With DFT-PBEsol, we obtain for a random distribution of S on the N sublattice of cubic TiN (Fm$\bar{3}$m, cubic) (2.9 per 100 lattice sites, or 6% of the N sites) a shortest distance from S to the nearest S of 2.79 Å, a shortest distance from S to the nearest N of 2.89 Å, a shortest distance from S to the nearest Ti of 2.23 Å, a shortest distance from N to the nearest N of 2.87 Å, a shortest distance from N to the nearest Ti of 1.94 Å and a shortest distance from Ti to the nearest Ti of 2.68 Å.